Simulation summary

trigonal CaIr₂P₂ (P3₂21) was studied in HSE06 with spin-orbit coupling, where its HSE06 spin splitting at the conduction band minimum equals 203 meV, its energy gap E_g from the HSE06 hybrid functional with spin–orbit interaction equals 0.59 eV, its HSE06 spin-splitting energy ΔE at the VBM equals 126 meV, its E_g^dir − E_g (HSE06+SOC) equals 0.02 eV and its valence-band-edge valley splitting calculated with HSE06 equals 126 meV.

monoclinic AgAl₃As₂Te₂ (C2) was studied in HSE06 with spin-orbit coupling, where its minimum direct gap minus fundamental gap from HSE06 with spin-orbit coupling equals 0.00 eV and its SOC-induced band gap narrowing (HSE06) equals 0.15 eV.

Within DFT (r2SCAN), orthorhombic Cs₅Bi₂ (Ibam) is found to have an E_f of -0.5 eV per atom.

tetragonal CdZnSn₂As₄ (I-4) (temperature: 300) was studied in HSE06+D3, where its HSE06 κ_ph(300 K) along the crystallographic c axis from the Peierls–Boltzmann equation equals 11.15 W/m-K.

tetragonal Ag₂AlBSe₄ (I-4) was studied in an optimally tuned hybrid (PBE-based), where its short-range HFX fraction α_SR (tuned) equals 32.7 % and its spread of the Wannier function used for tuning equals 2.50 Å².

Within Boltzmann equation in the hybrid HSE06, with Ir's mass set to 56, orthorhombic FeIrO₄ (Cmmm) (temperature: 300, mass of: Ir, mass: 56.0) (remark: without scattering by spins) is found to have an orientationally averaged κ_ph at T = 300 K from the BTE with HSE06 force constants and an artificial mass for one element of 25.43 W/m-K, a lattice thermal conductivity along the most conductive direction at 300 K from the Boltzmann transport equation (HSE06, atomic mass of one element changed) of 37.22 W/m-K, a HSE06 Boltzmann-transport lattice thermal conductivity κ_l along the poorest-conducting direction at 300 K after mass substitution on one element of 14.98 W/m-K, a κ_L,max/κ_L,min at 300 K (HSE06 phonon BTE, mass of one element altered) of 2.49, an average isotopically pure lattice thermal conductivity at 300 K (BTE, HSE06, atomic mass of one element changed) of 25.55 W/m-K and an a-axis lattice thermal conductivity at 300 K (BTE, HSE06, atomic mass of one element modified) of 14.98 W/m-K.

Within r²SCAN+D4, from the Fermi surface, orthorhombic IrBi₃ (Pnma) is found to have a direction-averaged plasma frequency of 2.84 eV.

Within DFT (r2SCAN), the (001) surface of orthorhombic Ti₆TaRh₅ (Immm) is found to have an E_vac − E_F of 4.4 eV.

Within DFT (r2SCAN), hexagonal Zr₂Se (P6₃/mmc) is found to have a bulk modulus K of 112 GPa.

The (151) surface of orthorhombic Mn₂Co (Cmcm) was studied in DFT (r2SCAN), where its surface energy σ equals 2.3 J/m2.

cubic Hf₂NbIn (Fm-3m) was studied in DFT (r2SCAN), where its mean atomic volume equals 21 Å3/atom.

Within hybrid DFT (HSE06), orthorhombic Li₂GeO₃ (Cmc2₁) (temperature: 300) is found to have a HSE06 κ_ph(300 K) along the crystallographic c axis from the Peierls–Boltzmann equation of 14.32 W/m-K.

The (111) surface of cubic ZrRh₃B (Pm-3m) was studied in DFT (r2SCAN), where its surface energy σ equals 2.2 J/m2.

orthorhombic KCuScTe₃ (Cmcm) was studied in Boltzmann equation in r²SCAN (remark: without scattering by electrons; metallic, and in good metals electrons carry most of the heat; the lattice part leaves out scattering by electrons, so may be too high), where its highest-to-lowest directional ratio of lattice thermal conductivity κ_l at 300 K obtained by solving the BTE with r2SCAN force constants equals 5.59, its lowest directional κ_L at 300 K (r2SCAN) equals 0.319 W/m-K and its κ_l,avg (300 K, phonon BTE, r2SCAN) equals 1.02 W/m-K.

The (201) surface of monoclinic Ta₄C₃ (C2/m) was studied in DFT (r2SCAN), where its surface energy σ equals 2.4 J/m2.

orthorhombic Cs₂Cu₂ZrS₄ (C222) was studied in hybrid DFT (HSE06), where its theoretical smallest valence-to-conduction band separation at the same k-point equals 3.26 eV.

Within DFT (r2SCAN), the (051) surface of Cu2CdIn2Se5 (C2221) is found to have a surface energy σ of 0.4 J/m2.

Sc2SnTe4 (Pnma) was studied in r²SCAN+rVV10, where its magnetization M equals 0.0 μB per atom.

rhombohedral CaGa₂S₄ (R-3m) was studied in r²SCAN+rVV10, where its modulus of elasticity in shear equals 21 GPa and its elastic modulus equals 54 GPa.

tetragonal LaAl₄ (I4/mmm) was studied in DFT (r2SCAN), where its superconducting gap variation across the Fermi surface (r2SCAN, SOC-corrected where applicable) equals 32 %, its r2SCAN London penetration depth λ_L in the clean limit, including any SOC correction equals 48 nm, its r2SCAN superconducting coherence length in the clean limit, including any spin-orbit correction equals 422 nm, its electron–phonon coupling constant times mean square phonon energy (r2SCAN, including any spin–orbit correction) equals 249 meV², its r2SCAN logarithmically averaged phonon energy ħω_log, with the spin-orbit coupling correction if any equals 15.1 meV and its thermodynamic critical field H_c at 0 K equals 13 mT.

Within hybrid DFT (HSE06), half-Heusler TiNiSn (F-43m) is found to have a highest principal lattice thermal conductivity at 300 K from the Peierls–Boltzmann equation with the HSE06 hybrid functional of 17.89 W/m-K.

tetragonal Sc₂GeO₂ (I4/mmm) was studied in r²SCAN+rVV10, where its modulus of elasticity in shear equals 29 GPa and its elastic modulus equals 79 GPa.

hexagonal InAlO₃ (P6₃/mmc) was studied in r²SCAN, quasi-harmonic to first order, where its mean linear thermal expansion coefficient at 300 K from r2SCAN equals 5.4 ppm/K, its linear thermal expansivity α averaged from 300 K to 1000 K using the r2SCAN meta-GGA equals 7.0 ppm/K, its thermodynamic Gruneisen parameter γ_th at T = 300 K from the r2SCAN meta-GGA equals 1.19, its (∂P/∂T)_V at 300 K (r2SCAN) equals 3.26 MPa/K, its α_a (300 K, r2SCAN) equals 6.8 ppm/K and its r2SCAN b-axis CTE at 300 K equals 6.8 ppm/K.

ScTi (Pbcm) was studied in DFT (r2SCAN), where its magnetization M equals 0.0 μB per atom.

orthorhombic BaCu₂SnSe₄ (Ama2) was studied in an optimally tuned hybrid (PBE-based), where its short-range HFX fraction α_SR (tuned) equals 31.9 % and its spread of the Wannier function used for tuning equals 2.67 Å².

Within DFT (r2SCAN), the (110) surface of cubic Y₃InN (Pm-3m) is found to have an E_vac − E_F of 2.7 eV.

Within HSE06, of the electrons alone, at long wavelengths, bixbyite La₂O₃ is found to have a birefringence δ of 0.000 and a real part of the refractive index of 1.930. In the lab, La2O3 (P-3m1) shows a refractive index of 2.03 (at 589 nm).

Within DFT (r2SCAN), monoclinic Sc₂Se₂S (C2/m) is found to have a lattice thermal conductivity along the most conductive direction at 300 K (BTE, r2SCAN) of 4.52 W/m-K, an average lattice thermal conductivity κ_L at 300 K without isotope scattering (Boltzmann transport equation, r2SCAN) of 4.32 W/m-K, a proportion of heat-carrying phonon scattering due to four-phonon interactions in an r2SCAN BTE calculation at 300 K of 4.7 %, a phonon MFP at 50% of cumulative κ_L at 300 K from the Boltzmann transport equation with r2SCAN of 32.5 nm, a κ_ph,a (300 K, r2SCAN BTE) of 4.49 W/m-K and a κ_lat,b (300 K, BTE, r2SCAN) of 4.38 W/m-K.

Within Meep, on r²SCAN, tetragonal SrN₂ (I4/mmm) (gap: HSE06, wavelength: 365, period: 100, width: 30, height: 150) is found to have an extinction ratio of the wire grid at 365 nm of -5.4 dB and a WGP transmittance at 365 nm of 18 %.

monoclinic Rh₃Pb₂S₂ (C2/m) was studied in r²SCAN+rVV10, where its current spin polarization (I_maj − I_min)/(I_maj + I_min) equals 0.00 %, its root mean square Fermi velocity equals 3.11 10⁵ m/s, its lowest plasma frequency ω_p along any direction equals 1.76 eV, its ρλ equals 33.6 10⁻¹⁶ Ω m², its ρ_0λ along the optimal transport axis equals 25.3 10⁻¹⁶ Ω m² and its ρλ along the worst axis equals 53.2 10⁻¹⁶ Ω m².

Within DFT (r2SCAN), Heusler Fe₂CrAl is found to have a mean atomic volume of 12 Å3/atom.

Within DFT (r2SCAN), the (13-41) surface of rhombohedral Ca₄IrO₆ (R-3c) is found to have a surface energy σ of 1.2 J/m2.